formula  system  functional  remark  depth of the bulk conduction band minimum below the mean vacuum level of the two faces [eV]
isolated slab with 6 metal-atom layers built from bulk P21/c HfO₂ in the (100) orientation  per face and per 27 Å² cell: 1 O exchanged, each for 2 Cl  r2SCAN+rVV10  not checked against measurements; the k-mesh can miss a band edge  4.06